Simulation summary

Calculations on the reaction Ru(C6H6)(tmm)(g) + 11 O3(g) → Ru(s) + C6H6(g) + 4 CO2(g) + 11 O2(g) + 3 H2O(g) (tmm: trimethylenemethane) with rev-vdW-DF2 (remark: this method missed its lab check, putting depositions too far uphill) yield a reaction energy from total electronic energies of -39.07 eV, a reaction free energy ΔG(T = 200 °C, p_i = 1 bar for each gas) of -43.71 eV, a reaction free energy ΔG(T = 300 °C, p_i = 1 bar for each gas) of -44.72 eV and a reaction free energy ΔG(T = 400 °C, p_i = 1 bar for each gas) of -45.70 eV. Calculations on the reaction MoO2I2(g) + H2(g) → Mo(s) + O2(g) + 2 HI(g) with RPBE//rev-vdW-DF2 (remark: this method missed its lab check, putting depositions too far uphill) yield a reaction energy from total electronic energies of 5.55 eV, a reaction free energy ΔG(T = 200 °C, p_i = 1 bar for each gas) of 4.83 eV, a reaction free energy ΔG(T = 300 °C, p_i = 1 bar for each gas) of 4.70 eV and a reaction free energy ΔG(T = 400 °C, p_i = 1 bar for each gas) of 4.57 eV.